At the ωB97M-V//r2SCAN+rVV10 level, C2H6 adsorbed on fluorinated α-Al2O3(0001), with 15.3 bridging F per nm² (coverage 0.73 per nm², intact) (remark: not checked against measurements) shows a binding energy to the surface (negative if bound) of -0.18 eV.

At the r2SCAN+rVV10 level, the etch step F2(g) → F (on a further Si and a further Si) + F (on the site's neighbour Si), with the surface's Si-Si parted (the first reaction of F2 near the Si-Si dimer bond of (*O)2(*SiF)SiF; O inserted in two of its back bonds) on dimerized Si(100)-(2×1) with one terminal Si-F bond per dimer atom (cell area 1.18 nm²) shows a scissile F–F bond length in the transition-state geometry of 1.43 Å.

According to a collision-limit estimate on PBE0-D3(BJ), the gas-phase reaction WCl5(OSiMe3) → WCl5 + OSiMe3 (remark: not checked against measurements; spin-orbit coupling is treated only roughly) has an upper-bound log10 k(p→∞) at 200 °C, with k in s⁻¹ of -16.7, an upper-bound log10 k(p→∞) at 300 °C, with k in s⁻¹ of -10.4 and an upper-bound log10 k(p→∞) at 400 °C, with k in s⁻¹ of -5.9.

According to HSE06, a missing carbon atom (V<sub>C</sub>) in 4H-carborundum (lowest-energy structure taken separately for each charge) (remark: not checked against measurements) has a lowest principal value of the defect elastic dipole, q = +1, Fermi energy at the valence-band maximum (expansion positive) of -5.8 eV, a P<sub>2</sub> (principal elastic dipole components ordered P<sub>1</sub> ≤ P<sub>2</sub> ≤ P<sub>3</sub>, positive = expansive), q = +1, E<sub>F</sub> = E<sub>VBM</sub> of -5.7 eV and a maximum principal elastic dipole, charge +1, E<sub>F</sub> − E<sub>VBM</sub> = 0 (positive for expansion) of 6.0 eV.

At the r2SCAN+rVV10 level, a surface Ti atom (bonded to 5 N, and to Xe of the adsorbate; 0.1 Å below the adsorbate-free surface's top heavy atom) beside reacted XeF2 (split into Xe (on Ti) and 2 × F (on Ti)) on bare TiN(100) (coverage 0.86 per nm²) (remark: other products may be lower) shows a length of the shortest titanium–nitrogen bond of 2.01 Å, a longest Ti–N bond length of 2.12 Å and a Ti–Xe(ads) bond length of 3.26 Å.

According to GGA-PBEsol, an aluminum self-interstitial (Al<sub>i</sub>) in intermetallic IrAl in Pm-3m (remark: the same calculation in r2SCAN missed its lab check on diffusion in compounds; a lower path may exist) has a migration barrier of 0.29 eV.

According to HSE06, interstitial Ru in HfSiO4 in I41/amd has a distance between Ru and its nearest neighbor O in the -4 charge state of 2.12 Å.

At the DD-r2SCAN level, Sb on Si's site in α-quartz SiO2 in P3221 (in its lowest form at each charge) (remark: the supercell may bias an open shell's anisotropy; not checked against measurements) shows a P<sub>min</sub> (q = 0), lowest principal value of the elastic dipole tensor P<sub>ij</sub> (P > 0 for expansion) of -0.4 eV, a median of the three elastic dipole tensor eigenvalues for the defect with charge 0 (positive when the crystal tends to expand) of 1.6 eV and a highest principal component of the elastic dipole tensor, P<sub>max</sub> (charge state 0, positive for expansion of the host) of 10.2 eV.

At the HSE06 on r2SCAN geometries level, a Zn atom (bonded to 3 O; to 4 O without the defect; 2.60 Å from the defect) at an O vacancy holding one H (charge +1; as H on metal; the missing O was bonded to 2 Ga and 2 Zn; nearest metals Ga at 1.8 Å, Ga at 1.9 Å, Zn at 2.6 Å, Zn at 3.3 Å and Zn at 3.6 Å) in reduced-density amorphous InGaZnO<sub>4</sub> (ρ = 5.24 g cm⁻³) (remark: such values missed their lab check; a learned potential made the glass) shows a ⁶⁷Zn quadrupole coupling constant (C_Q) of 56.0 MHz.

According to a collision-limit estimate on ωB97M-V//PBE0-D3(BJ), the gas-phase reaction Ge(hfac)2 → Ge(hfac) + hfac (hfac: hexafluoroacetylacetonato) (remark: not checked against measurements) has an upper-bound log10 k(p→∞) at 200 °C, with k in s⁻¹ of -14.8, an upper-bound log10 k(p→∞) at 300 °C, with k in s⁻¹ of -8.5 and an upper-bound log10 k(p→∞) at 400 °C, with k in s⁻¹ of -4.1.

At the rev-vdW-DF2 level, CH<sub>3</sub>CHC on Si-terminated Mo<sub>5</sub>Si<sub>3</sub>(110) shows a q<sub>ads</sub> (Bader) of -1.11 e, a change in work function due to adsorption of one adsorbate per 1.01 nm² of -0.38 eV and a highest-frequency harmonic mode of the adsorbate of 3020 cm⁻¹.

At the rev-vdW-DF2 level, the dissociation of adsorbed AlFI into adsorbed AlI and F on the Al/Co-terminated CoAl(110) surface (remark: this method missed its lab check; a bond is so stretched that an adsorbate may be little more than its pieces) shows a forward activation barrier from the adsorbed reactant of 1.49 eV.

According to HSE06, interstitial H near the a-Al<sub>2</sub>O<sub>3</sub>/a-InGaZn<sub>4</sub>O<sub>7</sub> interface (z = 6.9 Å into a-InGaZn<sub>4</sub>O<sub>7</sub> (z = 0 at interface 2), nearest bonded atoms 1 O at q = +1, 1 In and 1 Zn at q = -1, ε<sub>F</sub> = ε<sub>VBM</sub> of a-InGaZn<sub>4</sub>O<sub>7</sub>, μ set by molecular H<sub>2</sub>) (remark: one site in one model; not checked against measurements) has a formation energy, charge state -1 of 2.84 eV.

At the one-shot HSE06 on r2SCAN+rVV10 orbitals and geometries level, a free-standing (111) slab of monoclinic (P21/c) Hf<sub>0.5</sub>Zr<sub>0.5</sub>O<sub>2</sub> with 6 cation layers (Hf/Zr/Hf/Zr plane sequence, bare faces) (remark: not checked against measurements; the k-mesh can miss a band edge) shows an electron affinity from the bulk CBM, averaged over both surfaces of 2.58 eV.

At the PBEsol + Boltzmann transport level, L10 TiAl(111) with 8.1 O atoms per nm², deposited at random and annealed (sample-averaged (N = 2), 111 Å² surface area per cell) (remark: the same calculation in r2SCAN missed its lab check on pure metals) shows a diffuse scattering fraction 1 - p (0 for specular scattering) of 0.846, a resistivity increase due to surface scattering times film thickness, per surface, for thick films, averaged over the direction of current flow of 15.03 μΩ cm nm, an excess resistivity × film thickness per surface, thick-film limit, for current flow along [1-10] of 11.46 μΩ cm nm and an excess resistivity × film thickness per surface, thick-film limit, for current flow along [11-2] of 18.60 μΩ cm nm.

At the optB88-vdW//r2SCAN+rVV10 level, the reaction MoO2Cl2 → MoO2Cl* + Cl* at a full inhibitor layer of C6H6 (bound by C6H6 → C6H5* + ½ H2; 2.6 per nm²) on clean (110) facet of Mo (surface cell area 1.54 nm²) (remark: not checked against measurements; the inhibitors move aside, over an unknown barrier) shows an adsorbed-product state energy with respect to the isolated reactants of -2.82 eV.

At the PBE0-D3(BJ)/SMD//B3LYP-D4 with no outer waters and a literature proton hydration energy level, the acid dissociation [SeO<sub>3</sub>(OH)]⁻ ⇌ [SeO<sub>4</sub>]²⁻ + H⁺ in aqueous solution (remark: the same calculation in ωB97M-V/SMD missed its lab check; the method's mean absolute error on like measurements is 4.1 log units) shows a −log₁₀ K<sub>a</sub> (T = 25 °C) of 6.5.

According to PBEsol with spin–orbit coupling + Landauer transport, the Al-rich antiphase domain boundary on (1 1 1), displacement 1/2[1 -1 1], in CsCl-type OsAl (remark: the same calculation in r2SCAN missed its lab check on pure metals' clean boundaries) has a RA of 1.33 fΩ m², an electron reflection coefficient R (mean) of 62.4 % and an area-normalised Landauer conductance, G/A of 0.4682 ×10¹⁵ S/m².

At the HSE06 (relaxed in HSE06) level, hydrogen interstitial defect in a-In-Zn-O, In/Zn = 1/1 (model 6 (162 atoms/cell)) (remark: a learned potential made the glass; not checked against measurements; the RPA puts such levels lower in energy) shows a thermodynamic transition level (+1/-1) below E<sub>C</sub> (most favorable site per charge state, only hydride configurations at q = -1) of -0.85 eV.

At the binary-encounter-Bethe (BEB) theory on Hartree-Fock orbitals with an ωB97M-V threshold level, gaseous SeMe(NCO) (name: (isocyanato)(methyl)selenium) (remark: not checked against measurements) shows a k<sub>iz</sub> (Maxwellian, T<sub>e</sub> = 2 eV) of 3.8e-16 m³/s, a k<sub>iz</sub> (Maxwellian, T<sub>e</sub> = 3 eV) of 2.5e-15 m³/s, a k<sub>iz</sub> (Maxwellian, T<sub>e</sub> = 5 eV) of 1.5e-14 m³/s and a k<sub>iz</sub> (Maxwellian, T<sub>e</sub> = 10 eV) of 7.3e-14 m³/s.

At the ωB97X-D3(BJ) level, the product complex for the gas-phase ligand-exchange reaction MoCl<sub>4</sub> + SiH<sub>2</sub>I<sub>2</sub> → MoCl<sub>3</sub>I + SiH<sub>2</sub>ClI (S = 1) shows a ΔS with respect to the free reactants at 298 K and 1 bar of -157.0 J/(mol K), a Hirshfeld fragment charge (first reactant) of -0.07 e and a net spin population on the first reactant fragment of 1.92.

At the ωB97M-V/C-PCM//B3LYP-D4 level, the aqueous cleavage of the Si-F bond of Si(OSiH3)2(OH)-F (a cluster model of fluorinated SiO2) by water (helped by HF) (3 further explicit waters, etchant at 1 mol/L, associative path) (remark: this method missed its lab check) shows a G(reactant complex) − G(separated reactants) at 25 °C of 29.7 kJ/mol, a relative Gibbs energy of TS1 (Si-O formation, 25 °C, separated reactants taken as zero) of 55.4 kJ/mol, a Gibbs free energy of the first intermediate (adduct) relative to the separated reactants at 25 °C of 44.1 kJ/mol, a ΔG(IM2) relative to isolated reactants (adduct, T = 25 °C) of 71.5 kJ/mol, a Gibbs energy ΔG at 25 °C of transition state 3 (silicon–fluorine bond cleavage accompanied by hydrogen transfer) referenced to infinitely separated reactants of 87.9 kJ/mol and a relative Gibbs energy of the post-reaction complex (25 °C, separated reactants as zero) of 39.4 kJ/mol.

At the HSE06 level, a substitutional carbon impurity at the silicon site adjacent to a substitutional oxygen impurity at the nitrogen site (C<sub>Si</sub>–O<sub>N</sub>) in β-trisilicon tetranitride in P6<sub>3</sub>/m (charge 0, spin 1/2, on the N site with 3 Si at a mean 1.73 Å, about Cs symmetry, nucleus: C with 3 N at 1.44 to 1.46 Å, part of the defect and with the most spin) shows a principal ¹³C hyperfine coupling constant of smallest magnitude of 128 MHz, a principal ¹³C hyperfine coupling constant of intermediate magnitude of 130 MHz, a principal ¹³C hyperfine coupling constant of largest magnitude of 352 MHz and a core spin-polarisation contribution to the ¹³C Fermi contact term of -87.8 MHz.

According to TASK, the H interstitial at SiO<sub>2</sub>/4H-SiC interfaces on the two polar faces (4.1 Å into the amorphous SiO2 from interface 2, the C face, (000-1), of 4H-SiC against SiO2, bonded to 1 O at charge +1, bonded to 1 Si at charge -1) (remark: one site in one model; a metastable level in HSE06; the same calculation in HSE06 missed its lab check) has a thermodynamic transition level ε(0/-1) relative to the 4H-SiC valence band maximum of 1.87 eV.